Simulation summary

Mo5Si2 (space group P2) was studied in r²SCAN, where its formation energy equals -0.30 eV atom⁻¹.
SrCuAsF7 (space group Pc) was studied in r2SCAN+rVV10, where its formation energy equals -2.75 eV atom⁻¹.